When gaseous Rh(C2H4)(CO)⁺ (singlet, cation of: carbonyl(ethylene)rhodium) is calculated with ωB97X-D3(BJ) (remark: a ground state's spin is unsure), the Hirshfeld charge of the rhodium atom is 0.61 e, the total Hirshfeld charge of the C2H4 fragment is 0.24 e and the total Hirshfeld charge of the carbon monoxide ligand is 0.15 e.